First-principles data

## SrAl₂HfO₆ (R32, No. 155)
LDA results
theoretical minimum vertical band gap: 3.573 eV

## AgAuSe (Cmcm, No. 63)
PW91 results
remark: doubtful: it includes the strain energy of another functional's geometry
formation enthalpy: 0.0 eV atom⁻¹